| Formula | System | Theory | Remark | Zn 2p3/2 core ionization energy (relative to the vacuum level of the surface with no adsorbate, calibrated using one experimental peak) [eV] |
|---|---|---|---|---|
| (0001) face of wurtzite-structure ZnO after hydroxylation, carrying 5.6 OH bridges per nm² | surface Zn atom (bonded to 3 O, and to P of the adsorbate; 1.4 Å below the adsorbate-free surface's top heavy atom) beside intact adsorbed PH3, coverage 0.92 per nm² | HSE06 ΔSCF on r²SCAN+rVV10 geometries | its lab check passed, but had no case like this; the slab has an unscreened polarization field; the slab's own field lowers the top's lines by roughly 0.2 eV against the substrate's; its calibration, in a metal, may not carry over; a bond of the surface opens | 1024.56 |